| Formula | Space group | Functional | Remark | Result |
|---|---|---|---|---|
| Fe3Ir4Sb4Ta | No. 215 | r2SCAN | - | highest magnetic moment on any atom 3.46 μ_B; magnetic polarization J 0.00 T; absolute DOS spin polarization at EF 0.00 %; lowest energy among non-FM spin configurations, referenced to FM -13 meV per magnetic atom |
| BaAu2NbS4 | P1 | r2SCAN | the magnetic order is undecided | highest magnetic moment on any atom 0.22 μ_B; absolute DOS spin polarization at EF 2 %; lowest energy among non-FM spin configurations, referenced to FM 0.0 meV per magnetic atom |
| BaFe2GeSe6 | No. 130 | r2SCAN | - | highest magnetic moment on any atom 3.48 μ_B; magnetic polarization J 0.00 T; lowest energy among non-FM spin configurations, referenced to FM -316 meV per magnetic atom |
| GeMn3P4 | No. 8 | r2SCAN | - | highest magnetic moment on any atom 3.67 μ_B; magnetic polarization J 0.00 T; absolute DOS spin polarization at EF 0.00 %; lowest energy among non-FM spin configurations, referenced to FM -13 meV per magnetic atom |
| Cu4O4V | No. 15 | r²SCAN+U | - | highest magnetic moment on any atom 0.91 μ_B; magnetic polarization J 0.00 T |
| NiPtS2 | No. 6 | r²SCAN+rVV10 | - | highest magnetic moment on any atom 1.20 μ_B; magnetic polarization J 0.01 T; absolute DOS spin polarization at EF 20 % |
| AuF2 | Immm | r2SCAN | - | highest magnetic moment on any atom 0.47 μ_B; magnetic polarization J 0.00 T; lowest energy among non-FM spin configurations, referenced to FM -75 meV per magnetic atom |
| O1-CoO2 | - | r²SCAN+U | - | highest magnetic moment on any atom 1.04 μ_B; magnetic polarization J 0.00 T; lowest energy among non-FM spin configurations, referenced to FM -18.4 meV per magnetic atom |
| ErMo3 | No. 26 | r2SCAN | 4f moments left out | highest magnetic moment on any atom 0.18 μ_B; magnetic polarization J 0.01 T; absolute DOS spin polarization at EF 1 %; lowest energy among non-FM spin configurations, referenced to FM -12 meV per magnetic atom |
| Mn3InAl5 | P4/nmm | r2SCAN | - | highest magnetic moment on any atom 3.30 μ_B; magnetic polarization J 0.00 T; absolute DOS spin polarization at EF 0.00 %; lowest energy among non-FM spin configurations, referenced to FM -43 meV per magnetic atom |
| Au5Cr | No. 164 | r2SCAN | - | highest magnetic moment on any atom 3.90 μ_B; magnetic polarization J 0.51 T; absolute DOS spin polarization at EF 24 %; lowest energy among non-FM spin configurations, referenced to FM 46.1 meV per magnetic atom |
| FeRhSi | No. 62 | r2SCAN | the magnetic order is undecided | highest magnetic moment on any atom 2.98 μ_B; magnetic polarization J 0.00 T; absolute DOS spin polarization at EF 0.00 %; lowest energy among non-FM spin configurations, referenced to FM -1 meV per magnetic atom |